the first transition state in the aqueous cleavage of the Si-Si bond of SiH(OH)-Si on an edge of a ten-atom cage cut from silicon and capped with H, as on a (100) face (a cluster model of silicon) by HF2⁻ with NH4⁺ (3 further explicit waters, etchant at 1 mol/L, its parts already together, associative path; at this point: Si-F forms and 2 H transfers) was studied in B3LYP-D4/C-PCM, where its silicon–silicon separation along the bond to the leaving group equals 2.350 Å, its absolute value of the imaginary frequency equals 98 cm^-1, its d(Si–F) of the forming bond equals 2.307 Å and its angle θ between the incipient bond and the bond to the leaving group (LG) equals 82 °.

the first transition state in the aqueous cleavage of the Si-Si bond of SiF3-Si(GeH3)3 (a cluster model of SiGe) by OH⁻ (3 further explicit waters, etchant at 1 mol/L, associative path; at this point: Si-O forms and 2 H transfers) was studied in B3LYP-D4/C-PCM, where its silicon–silicon separation along the bond to the leaving group equals 2.323 Å, its absolute value of the imaginary frequency equals 778 cm^-1, its d(Si–O) of the forming bond equals 2.423 Å and its angle θ between the incipient bond and the bond to the leaving group (LG) equals 83 °.

Within B3LYP-D4/C-PCM, the second transition state in the aqueous cleavage of the Si-Si bond of Si(OH)3-Si(SiH3)2GeH3 (a cluster model of SiGe) by HF2⁻ (3 further explicit waters, etchant at 1 mol/L, associative path; at this point: Si-Si breaks) is found to have a silicon–silicon separation along the bond to the leaving group of 2.774 Å and an absolute value of the imaginary frequency of 93 cm^-1.

the second TS for breaking the Si-Si bond of SiF₃-SiH₂F (model cluster for silicon) by HF in water (3 further explicit waters, etchant at 1 mol/L, associative path; at this point: Si-Si breaks and H transfer) was studied in B3LYP-D4/C-PCM, where its silicon–silicon separation along the bond to the leaving group equals 3.045 Å and its absolute value of the imaginary frequency equals 267 cm^-1.

the intermediate in the aqueous cleavage of the Si-Si bond of SiH3-SiH3 (a cluster model of silicon) by HF (4 further explicit waters, etchant at 1 mol/L, associative path; at this point: adduct) was studied in B3LYP-D4/C-PCM, where its silicon–silicon separation along the bond to the leaving group equals 2.347 Å, its length of the new Si-F bond equals 1.934 Å and its angle between the newly formed bond and the leaving-group bond equals 91 °.

transition state 2 in the aqueous-phase scission of the Si-Si bond of Si(SiH₃)F₂-SiH₃, a cluster model of Si, by the OH⁻ anion (2 further explicit waters, etchant at 1 mol/L, associative path; at this point: Si-Si breaks) was studied in B3LYP-D4/C-PCM, where its silicon–silicon separation along the bond to the leaving group equals 3.347 Å and its absolute value of the imaginary frequency equals 54 cm^-1.

Within B3LYP-D4/C-PCM, the intermediate in the aqueous oxidation of the Si-Si bond of SiH3-SiH3 (a cluster model of silicon) by H2O2 with HCl (3 further explicit waters, etchant at 1 mol/L, its parts already together, multistep oxidation; at this point: adduct) is found to have a silicon–silicon separation along the bond to the leaving group of 2.349 Å, a length of the new Si-O bond of 2.147 Å and an angle between the newly formed bond and the leaving-group bond of 86 °.

Within B3LYP-D4/C-PCM, the intermediate in the aqueous cleavage of the Si-Si bond of SiH(SiH3)F-SiH3 (a cluster model of silicon) by OH⁻ with N(CH3)4⁺ (3 further explicit waters, etchant at 1 mol/L, its parts already together, associative path; at this point: adduct) is found to have a silicon–silicon separation along the bond to the leaving group of 2.344 Å, a length of the new Si-O bond of 1.718 Å and an angle between the newly formed bond and the leaving-group bond of 107 °.